According to GGA-PBEsol, the (100) facet of PrIr2Ge2 (space group P4/nmm) (4.2 Å thick) has an average nearest-neighbor distance of 2.539 angstrom, a separation of the film's two opposite outermost atomic planes of 2.832 angstrom and a shortest interatomic distance of 2.461 angstrom.
According to r²SCAN+D4, the neutral arsenic self-interstitial (As_i) in CaCu6As2 (space group P4/mmm) (36-atom supercell, elemental reference states) (remark: doubtful: it includes the strain energy of another functional's geometry) has an E_form of 1.04 eV.